h-BN (P63/mmc), Al on B's site next to C on B's site, at the measured lattice, charge -1, C1 symmetry, local vibrational mode: the only one / r2SCAN meta-GGA (remark: the defect's name may not fit its relaxed structure; may lie within the host's longitudinal optical band) / harmonic vibrational frequency: 1558 1/cm
hydrogen-terminated silicon (100)-(2×1) with one hydrogen atom at each end of every dimer, band of the rock of BH2 bonded to B (mixed with the wag of H bonded to two B; one mode per cell) at the reacting site after the step Si-H* + B2H6 → Si-B2H5* + H2, A_cell = 1.2 nm² / r2SCAN+rVV10 (remark: the product may have lower forms) / harmonic frequency: 885 1/cm / harmonic band position after H → D exchange: 659 1/cm
initially bare GaAs(110), after adsorbing 22.2 F per nm², removal of one surface atom as GaF3(g), 1.35 nm² cell / rev-vdW-DF2//r2SCAN+rVV10 (remark: not checked against measurements; a rebuilt layer, which a real surface needn't reach; an upper bound) / ΔE_removal at the most favorable site found, with any ligands drawn from the surface: 2.52 eV
polar orthorhombic (Pca21) ZrO2 with Ce on 12.5% of the cation sites, (111) layer under equibiaxial strain of +2%, one Zr28Ce4O64 special quasi-random cell, domain-wall-free switching through Pbcm with oxygen displaced across the cation layers / r2SCAN meta-GGA (remark: not checked against measurements) / activation barrier for ferroelectric switching: 156.5 meV per formula unit / energy difference between the reversed and initial states at fixed dopant positions: -6.3 meV per formula unit / ½ΔP on switching, c-axis component: 76.9 μC/cm²
splitting of surface-bound N2H4 into 2 surface-bound NH2 fragments on ruthenium(0001) with a pre-existing fluorine coverage of 11.8 atoms per nm², lateral cell area: 1.02 nm² / r2SCAN+rVV10//rev-vdW-DF2 (remark: the same calculation in rev-vdW-DF2 missed its lab check on clean surfaces' barriers; any barrier to entering the layer is left out) / Ea,app (from the gas-phase reactant): -1.51 eV
gaseous SiH2BrI, name: bromoiodosilane / binary-encounter-Bethe (BEB) theory on G0W0 levels//ωB97X-D3(BJ) (remark: not checked against measurements) / E(σ_max) for electron-impact ionization: 57 eV
Ti(N(CH3)2)2Cl2 adsorbed on Si-terminated C54-TiSi2(111) precovered with 8.8 Si per nm², lateral cell area: 1.82 nm² / rev-vdW-DF2 (remark: the search may have missed a lower arrangement of the layer) / adsorbate net charge from Bader charge analysis: -0.04 e / work function change upon adsorption, ΔΦ: 0.05 eV / highest harmonic wavenumber of the adsorbate: 3011 1/cm
V_O + F near the interface of m-HfO2(001) on amorphous SiO2, at a depth of 0.5 Å in monoclinic HfO2 from interface 2 / HISS (remark: one site in one model; not checked against measurements) / energy gain on capture of a free F atom (positive if bound) without change of the charge state 0: 5.81 eV